First-principles data

An O atom (bonded to 3 Ga at 1.91 to 1.94 Å) in amorphous oxide of In and Ga in the atomic ratio 1:5 (quenched structure 8, no defects) was studied in HSE06 on r2SCAN geometries (remark: such values missed their lab check; a learned potential made the glass), where its ¹⁷O NMR quadrupolar coupling parameter C_Q equals 4.48 MHz. An O atom (bonded to 1 In and 3 Zn; 2.54 Å from the defect) at an O vacancy holding one H (charge -1; as H on metal; the missing O was bonded to 1 In and 3 Zn; nearest metals Zn at 1.7 Å, Zn at 1.9 Å, In at 2.1 Å, Zn at 2.6 Å and Zn at 2.9 Å) in amorphous oxide of In and Zn in the atomic ratio 1:5 was studied in r2SCAN (remark: such values missed their lab check; a learned potential made the glass; it may ionize in a larger cell; metals trap two of the electrons, and in HSE06 such forms are almost never as stable as charge +1), where its ¹⁷O NMR quadrupolar coupling parameter C_Q equals 2.40 MHz and its EFG tensor asymmetry equals 0.45. An O atom (bonded to 3 Ga; 3.66 Å from the defect) at an O vacancy (charge +2; the missing O was bonded to 1 In and 2 Ga; nearest metals Ga at 2.1 Å, In at 2.1 Å, Ga at 2.2 Å, Ga at 2.6 Å and Ga at 3.4 Å) in amorphous In-Ga oxide (In:Ga = 1:2) was studied in r2SCAN (remark: such values missed their lab check; a learned potential made the glass), where its ¹⁷O NMR quadrupolar coupling parameter C_Q equals 5.66 MHz and its EFG tensor asymmetry equals 0.45. An O atom (bonded to 2 Ga and 1 Zn at 1.81 to 2.01 Å) in amorphous Ga-Zn oxide (Ga:Zn = 2:1) (defect-free, quenched sample 4) was studied in r2SCAN (remark: such values missed their lab check; a learned potential made the glass), where its ¹⁷O NMR quadrupolar coupling parameter C_Q equals 5.21 MHz and its EFG tensor asymmetry equals 0.63. Within HSE06 on r2SCAN geometries, an O atom (bonded to 2 In and 2 Zn at 1.91 to 2.26 Å) in amorphous oxide of In and Zn in the atomic ratio 2:1 (quenched structure 3, no defects) (remark: such values missed their lab check; a learned potential made the glass) is found to have a ¹⁷O NMR quadrupolar coupling parameter C_Q of 2.20 MHz. Within HSE06 on r2SCAN geometries, an O atom (bonded to 2 Ga and 1 Zn at 1.82 to 2.26 Å) in amorphous oxide of Ga and Zn in the atomic ratio 5:1 (quenched structure 5, no defects) (remark: such values missed their lab check; a learned potential made the glass; the sign means little, as η is near 1) is found to have a ¹⁷O NMR quadrupolar coupling parameter C_Q of 3.21 MHz. An O atom (bonded to 2 Ga and 1 Zn; 2.45 Å from the defect) at an O vacancy holding two H (charge +2; as one H on metal and a hydroxyl; the missing O was bonded to 2 Ga and 1 Zn; nearest metals Ga at 1.7 Å, Ga at 1.9 Å, Zn at 2.3 Å, Zn at 2.7 Å and Ga at 3.4 Å) in amorphous oxide of Ga and Zn in the atomic ratio 1:1 was studied in LAK on r2SCAN geometries (remark: such values missed their lab check; a learned potential made the glass), where its ¹⁷O NMR quadrupolar coupling parameter C_Q equals 4.51 MHz. An O atom (bonded to 1 In and 3 Zn; to 2 In and 2 Zn without the defect; 3.73 Å from the defect) at an O vacancy holding one H (charge -1; as H on metal; the missing O was bonded to 3 In and 1 Zn; nearest metals In at 2.0 Å, In at 2.1 Å, Zn at 2.4 Å, Zn at 3.2 Å and Zn at 3.2 Å) in amorphous indium gallium zinc oxide with an atomic ratio of In:Ga:Zn = 2:1:3 was studied in LAK on r2SCAN geometries (remark: such values missed their lab check; a learned potential made the glass; it may ionize in a larger cell; metals trap two of the electrons, and in HSE06 such forms are almost never as stable as charge +1; includes a lasting rearrangement of the glass), where its ¹⁷O NMR quadrupolar coupling parameter C_Q equals -1.61 MHz. Within r2SCAN, an O atom (bonded to 2 Ga and 1 Zn; 3.31 Å from the defect) at an O vacancy (charge +2; the missing O was bonded to 2 In and 1 Ga; nearest metals In at 1.7 Å, Ga at 2.1 Å, In at 2.5 Å, Ga at 2.8 Å and Zn at 3.0 Å) in amorphous indium gallium zinc oxide with an atomic ratio of In:Ga:Zn = 2:3:1 (remark: such values missed their lab check; a learned potential made the glass; includes a lasting rearrangement of the glass) is found to have a ¹⁷O NMR quadrupolar coupling parameter C_Q of 5.64 MHz and an EFG tensor asymmetry of 0.43. Within r2SCAN, an O atom (bonded to 2 Ga and 1 Zn at 1.84 to 2.03 Å) in amorphous indium gallium zinc oxide with an atomic ratio of In:Ga:Zn = 1:4:1 (quenched structure 8, no defects) (remark: such values missed their lab check; a learned potential made the glass) is found to have a ¹⁷O NMR quadrupolar coupling parameter C_Q of 3.74 MHz and an EFG tensor asymmetry of 0.49. An O atom (bonded to 3 In and 1 Zn; 2.99 Å from the defect) at an O vacancy holding two H (charge 0; as two H on metals; the missing O was bonded to 3 In and 1 Zn; nearest metals Zn at 1.9 Å, In at 2.1 Å, In at 2.2 Å, In at 2.8 Å and In at 3.0 Å) in amorphous oxide of In and Zn in the atomic ratio 1:1 was studied in r2SCAN (remark: such values missed their lab check; a learned potential made the glass), where its ¹⁷O NMR quadrupolar coupling parameter C_Q equals -1.55 MHz and its EFG tensor asymmetry equals 0.62. An O atom (bonded to 2 In, 1 Ga and 1 Zn at 1.94 to 2.20 Å) in amorphous indium gallium zinc oxide with an atomic ratio of In:Ga:Zn = 3:2:1 (quenched structure 3, no defects) was studied in r2SCAN (remark: such values missed their lab check; a learned potential made the glass), where its ¹⁷O NMR quadrupolar coupling parameter C_Q equals -2.72 MHz and its EFG tensor asymmetry equals 0.79. An O atom (bonded to 1 Ga and 3 Zn; to 1 Ga and 2 Zn without the defect; 2.87 Å from the defect) at interstitial H (charge +1; as a hydroxyl; nearest metals In at 2.5 Å, Zn at 2.5 Å, Zn at 2.5 Å, Ga at 2.8 Å and Zn at 3.1 Å) in amorphous InGaZnO4 was studied in r2SCAN (remark: such values missed their lab check; a learned potential made the glass), where its ¹⁷O NMR quadrupolar coupling parameter C_Q equals 3.77 MHz and its EFG tensor asymmetry equals 0.34. Within r2SCAN, an O atom (bonded to 3 In at 2.07 to 2.14 Å) in amorphous oxide of In and Zn in the atomic ratio 5:1 (quenched structure 3, no defects) (remark: such values missed their lab check; a learned potential made the glass) is found to have a ¹⁷O NMR quadrupolar coupling parameter C_Q of 5.11 MHz and an EFG tensor asymmetry of 0.39. An O atom (bonded to 4 Zn; 3.99 Å from the defect) at interstitial H (charge +1; as a hydroxyl; nearest metals Zn at 2.4 Å, Zn at 2.4 Å, Zn at 2.6 Å, Ga at 2.8 Å and Zn at 2.8 Å) in amorphous In-Ga-Zn oxide (In:Ga:Zn = 1:3:6) was studied in LAK on r2SCAN geometries (remark: such values missed their lab check; a learned potential made the glass; includes a lasting rearrangement of the glass), where its ¹⁷O NMR quadrupolar coupling parameter C_Q equals -2.28 MHz. An O atom (bonded to 1 In and 3 Zn; 2.68 Å from the defect) at interstitial H (charge +1; as a hydroxyl; nearest metals In at 2.6 Å, In at 2.6 Å, Zn at 2.7 Å, Zn at 2.7 Å and In at 3.0 Å) in amorphous indium gallium zinc oxide with an atomic ratio of In:Ga:Zn = 5:1:6 was studied in LAK on r2SCAN geometries (remark: such values missed their lab check; a learned potential made the glass), where its ¹⁷O NMR quadrupolar coupling parameter C_Q equals -2.12 MHz.